First-principles data

With DFT (r2SCAN), we obtain for a niobium atom occupying a vanadium lattice site (6-fold site) in B4Mo3V3 (No. 5) (1 of 9 replaced) a density of states within about 0.4 eV of the Fermi level of 0.418 states/eV per atom. Calculations on a neutral copper vacancy in Cu2MgS4Sb (No. 121) (32 atoms/cell) with r2SCAN+D3(BJ)+SOC yield a density of states within about 0.4 eV of the Fermi level of 0.303 states/eV per atom.